Ga₂SiSe₅ (No. 20) | HSE | calculated band gap Eg 1.76 eV
Cu2BeGeSe4 (I-42m), (102) surface | r²SCAN | WF 5.41 eV
Ta₂Be₁₇ (No. 166) | r²SCAN | average volume per atom 8.8 Å³ per atom
UCoC (P42/mmc) | r²SCAN | net magnetization 0.36 μB/atom